DFT results

[r²SCAN] Ca2NiPt3Ga4 (space group P-4m2, #115): Bader partial charge averaged over Ca sites = 1.46 e, Bader partial charge averaged over Ni sites = -0.24 e, Bader partial charge averaged over Pt sites = -1.43 e, Bader partial charge averaged over Ga sites = 0.40 e